DFT results

We ran r2SCAN on trigonal Ti4Ge2C3 (P-3m1) and found that its formation energy is -0.8 eV per atom.